Calculated properties

r2SCAN+rVV10 predicts that Cs2LiCeAt6 (No. 225) has a volume of 47 Å³ per atom.
r2SCAN+rVV10 predicts that ordered AgAlTe0.5Se1.5 (No. 5) has a bulk over shear modulus of 3.55, a longitudinal sound speed of 3.93 km/s, a transverse sound speed of 1.78 km/s, a mean sound speed of 2.00 km/s, a Debye temperature of 202 K and a minimum lattice thermal conductivity of 0.48 W/(m K).